DFT results

gas-phase ligand exchange between TaH2Br3 and AlH3 to form TaH3Br2 and AlH2Br / ωB97X-D3(BJ) / new Ta–H bond length in the first product: 1.74 Å / Ta–H Mayer bond order in the first product (new bond): 0.97 / first product's Hirshfeld charge on tantalum: 0.46 e / d(Al–Br) of the new bond in the second product: 2.25 Å / Mayer's bond order for the new aluminum-bromine bond in the second-listed product: 1.18 / net charge on Al in the second product from Hirshfeld population analysis: 0.49 e
α-Al2O3, complex formed by C at the O position and Cl at the O position, charge 0, spin 1/2, about C1 symmetry, nucleus: Al with 3 O at 1.76 to 1.87 Å, 1 C at 1.97 Å and 1 Cl at 2.19 Å, 1.97 Å from the atom with the most spin / PBEsol on HSE06 geometries (remark: the isotropic part lacks core polarization) / isotropic ²⁷Al HFCC: 37.6 MHz / axial part b of the aluminum-27 hyperfine interaction (A∥ = A_iso + 2b): 4.71 MHz
ZB GaAs, Sn at the As position, q = 0, S = 1/2, approximately C1 symmetry / HSE06 hybrid DFT (remark: probably depends on the cell's size; sensitive to the k-mesh) / combined contribution of all arsenic atoms to the net spin magnetisation: 0.51 electrons / combined contribution of all gallium atoms to the net spin magnetisation: 0.28 electrons / combined contribution of all tin atoms to the net spin magnetisation: 0.21 electrons
MoP [P-6m2, hexagonal], Ni at the Mo position, Δμ_i ≤ 0 and vacancy E_f ≥ 0 as the only bounds on the rich limits, no limits from other compounds / PBEsol on r2SCAN geometries (remark: not checked against measurements) / solution energy of Ni under Mo-rich conditions, relative to bulk Ni: 1.58 eV / solution energy of Ni under P-rich conditions, relative to bulk Ni: 0.06 eV
reaction Al(CH3CH(CH2)CH3)2(acac)* → Al(CH3CH(CH2)CH3)(acac)* + CH3CH(CH2)CH3* on Al/Cu-terminated θ-CuAl2(101), acac: acetylacetonate / harmonic transition-state theory on optB88-vdW//rev-vdW-DF2 (remark: the same calculation in rev-vdW-DF2 missed its lab check on barriers) / log10 of the forward rate coefficient in s⁻¹ at 200 °C: 7.6 / log10 of the forward rate coefficient in s⁻¹ at 300 °C: 8.6 / log10 of the forward rate coefficient in s⁻¹ at 400 °C: 9.2 / common logarithm of the rate constant of the back reaction in s⁻¹ per site, at 300 °C and unit coverages: 1.4 / reactive sticking coefficient at 300 °C (log10): -0.3
vacancy-compensated Y-doped Pca2₁ Hf0.25Zr0.75O2, Y on 6.25% of cation sites and vacancies on 1.56% of O sites, 0 GPa, Zr23Hf7Y2O63 quasirandom supercell, single configuration / DFT-LDA (remark: not checked against measurements) / calculated E_g (counting any defect levels): 3.37 eV
amorphous indium gallium zinc oxide with an atomic ratio of In:Ga:Zn = 1:2:1, H atom (neighbours Zn at 1.60 Å (which has 3 O), Zn at 1.73 Å (3 O); nearest O at 2.74 and 2.92 Å) at an O vacancy holding one H (charge -1; as H on metal; the missing O was bonded to 1 In and 2 Zn; nearest metals Zn at 1.7 Å, Zn at 1.9 Å, In at 2.3 Å, Ga at 3.3 Å and Ga at 3.7 Å) / HSE06 on r2SCAN geometries (remark: such values missed their lab check, which had only other elements; a learned potential made the glass; metals trap two of the electrons, and in HSE06 such forms are almost never as stable as charge +1) / ²H quadrupolar coupling constant (C_Q): 0.065 MHz / EFG asymmetry parameter η: 0.53
amorphous indium gallium zinc oxide with an atomic ratio of In:Ga:Zn = 1:3:2, O atom (of a hydroxyl; neighbours Zn at 2.01 Å (which has 4 O), In at 2.21 Å (5 O), Zn at 2.23 Å (4 O); H at 0.971 Å; 0.97 Å from the defect) at interstitial H (charge +1; as a hydroxyl; nearest metals Zn at 2.4 Å, In at 2.5 Å, Zn at 2.6 Å, Ga at 2.8 Å and Zn at 3.5 Å), 1 eV line broadening, absolute energy scale set by the measured peak of ZnO / r2SCAN with a full core hole (remark: such values missed their lab check; a learned potential made the glass) / O K-edge XANES onset energy at σ = 0.25 Mb: 533.45 eV / O K-edge XAS centroid (528–548 eV): 539.32 eV / photon energy of the 1st of 2 absorption maxima at the oxygen K edge: 536.2 eV / energy of the 2nd of 2 maxima in the oxygen K-edge X-ray absorption spectrum: 542.2 eV
bulk TiO2 [P42/mnm], etch reaction TiO2(s) + 4 iPrOH(g) → Ti(OiPr)4(g) + 2 H2O(g) / RPBE//r2SCAN+rVV10 (remark: only r2SCAN+rVV10 has a lab check's verdict) / net reaction energy per atom removed: 0.17 eV
HF2⁻ attack on a Ti(OH)3-OTi(OH)3 cluster representing TiO2 with Ti–O bond rupture in aqueous medium, 4 extra explicit H2O, [etchant] = 1 M, incoming ligand coordinates to the metal first / r2SCAN-D4/SMD//B3LYP-D4 (remark: this method missed its lab check; includes the metal's uptake of water; the metal may hold too few waters; forms with a further bridge, which can be much lower, were left out) / ΔG_RC relative to isolated reactants (T = 25 °C): -7.7 kJ/mol / ΔG‡(TS1) vs. separated reactants (Ti–F formation, 25 °C): -15.7 kJ/mol / free-energy difference at 25 °C (first intermediate, with the bond intact and a non-water entering group attached to the metal, minus separated reactants): -47.5 kJ/mol / Gibbs energy of the Ti–F bond-forming transition state (TS2) at 25 °C measured from the reactants at infinite separation: -18.8 kJ/mol / ΔG(separated reactants → Int2) at 25 °C, with the bond still intact and a new ligand other than water on the metal: -62.5 kJ/mol / Gibbs free energy of TS3 (Ti-O bond cleavage) relative to the separated reactants at 25 °C: -18.1 kJ/mol
cubic BAs [F-43m, cubic], interstitial Cl, N_defect = 1e20 cm^-3, charge state +1, free-carrier scattering omitted / HSE06 (partly with r2SCAN force constants) + T-matrix and Boltzmann transport (remark: the same calculation in r2SCAN missed its lab check on dopants that give free carriers; from a small supercell, whose images affect the defect strongly; rough, as an atom is too loosely held to be harmonic) / reduction in lattice thermal conductivity at 300 K: 90 % / extra thermal resistivity at T = 300 K: 5.7 m K/kW
Ta2C [P-3m1, trigonal], vanadium hopping between interstitial positions / RPBE on r2SCAN geometries (remark: not checked against measurements) / barrier to migration parallel to the (001) plane: 2.77 eV / E_m (3D), upper bound: 4.06 eV / transition-state solution energy of V, highest saddle, vs. elemental bulk V: 8.26 eV
vacancy-compensated Mg-doped Pca2₁ Hf0.5Zr0.5O2, Mg on 6.25% of cation sites and vacancies on 3.12% of O sites, epitaxial constraint: polar phase (001), biaxial strain 0%, orientation of lowest energy for this phase, 1 SQS, Hf15Zr15Mg2O62 / DFT-LDA (remark: not checked against measurements) / shortest lattice parameter of the pseudocubic cell: 5.002 Å / intermediate axis length of the pseudocubic unit cell: 5.030 Å / long-axis lattice parameter of the pseudocubic cell: 5.167 Å
GaAlAs2 (P-4m2) with S on 1.56% of the As sites (3.4×10²⁰ cm⁻³), ordered alloy, periodic array of neutral dopants, at the undoped r2SCAN lattice, no spin-orbit coupling / TASK on r2SCAN geometries (remark: the same calculation in HSE06 missed its lab check; the sampled k-points may miss some valleys) / electron optical mass in the jellium-doped pure host at equal carrier density: 0.281 m_0 / unscreened plasma energy E_p of the undoped host with an equal conduction-electron density on a uniform positive background: 1.30 eV
4H-SiC [P63mc, hexagonal], complex formed by a C-on-Si antisite defect and N at the C position, 4H polytype, charge 0, spin 1/2, on the hexagonal site of C and the quasi-cubic site of Si, about Cs symmetry, nucleus: Si with 4 C at 1.87 to 1.90 Å, 2.66 Å from the atom with the most spin, mean of 2 alike / HSE06 hybrid DFT (remark: the isotropic part lacks core polarization) / eigenvalue of A(²⁹Si) closest to zero: -64.5 MHz / middle principal silicon-29 HFC value by magnitude: -65.9 MHz / ²⁹Si principal hyperfine coupling constant of largest magnitude: -76.5 MHz
monoclinic HfO2, complex formed by Al at the Hf position and Al at the Hf position, overall spin moment 1 μB when the defect charge is -1, 0 μB when it is -2, metastable arrangement when it is -2 / r2SCAN meta-GGA (remark: one charge is never the lowest (negative U); from an extrapolated curve; such barriers missed their lab check, and real ones can be far lower) / Marcus-theory energy barrier to electron capture, initial charge -1: 1.36 eV
InCl3 on clean monoclinic ZrO2(-111), adsorbed without dissociation, 0.75/nm² / rev-vdW-DF2//r2SCAN+rVV10 (remark: not checked against measurements; counts from the monomer, though the vapour can be largely dimers) / E_slab+ads − E_slab − E_ads,free: -2.49 eV
rock-salt MgO supercell with 4 of its 16 Mg atoms replaced by Cd, one SQS supercell relaxed to zero stress, P1 symmetry, a_pc ≤ b_pc ≤ c_pc, monodomain, fixed-strain response at T = 0 K / DFT (PBEsol) (remark: the same calculation in r2SCAN+rVV10 missed its lab check; r2SCAN+rVV10 misses the rise in permittivity seen in real (Be,Mg)O films) / minimum eigenvalue of the total (electronic + ionic) dielectric tensor: 14.5 / middle principal value of the diagonalised static permittivity tensor: 15.6 / largest principal zero-frequency dielectric constant: 16.3
SiF3N(CH3)2 adsorbate on the Si-terminated (021) surface of ZrSi2 (axis setting c < a < b) / rev-vdW-DF2 / C–N bond length in the adsorbate: 1.47 Å / N–Si bond length in the adsorbate: 1.70 Å / Si–F bond length in the adsorbate: 1.59 Å
CH3CH(CH3)NH2* dissociating to CH3CH(CH3)NH* + H* on Al/Cu-terminated η2-CuAl(001) (b < c < a) / optB88-vdW//rev-vdW-DF2 (remark: not checked against measurements) / reaction energy at infinite separation of the adsorbed species: -0.38 eV
the reaction MoF6* → MoF5* + F* on Si-terminated Mo3Si(110) precovered with 8.9 Si per nm², 1.35 nm² cell / optB88-vdW//rev-vdW-DF2 (remark: the same calculation in rev-vdW-DF2 missed its lab check on clean surfaces' barriers; further bonds break past the saddle) / activation energy from the adsorbed reactant: 0.30 eV / TS energy vs. gas-phase reactant: -1.63 eV / change in apparent activation energy relative to the clean surface, both measured from the gas phase: -0.07 eV
Ni2Al3 [P-3m1, trigonal], vacancy-mediated migration of Ge, from substitutional Ge on the Ni sublattice plus an Ni vacancy, the most stable pair having Ge on an Al site / PBEsol on r2SCAN geometries (remark: not checked against measurements; the host rearranges differently round the pair and the lone vacancy) / E_b(solute–vacancy), with E_b > 0 for attraction: 0.21 eV
amorphous indium gallium zinc oxide with an atomic ratio of In:Ga:Zn = 2:1:2, O atom (bonded to 1 In, 1 Ga and 1 Zn at 1.83 to 2.10 Å), quenched, defect-free, sample ID 7 / HSE06 on r2SCAN geometries (remark: such values missed their lab check; a learned potential made the glass) / NQCC C_Q for ¹⁷O: 5.69 MHz
gas-phase reaction MoH2Cp2 + Si(NH2)(OSiH3)3 → MoH(NHSi(OSiH3)3)Cp2 + H2, second reactant: a molecular model of an amino group on oxide; surface modeled: silicon oxynitride / PBE0-D3(BJ)//ωB97X-D3(BJ) (remark: not checked against measurements) / H(TS) − H(separated reactants) at 298 K on the singlet (S = 0) surface: 216.6 kJ/mol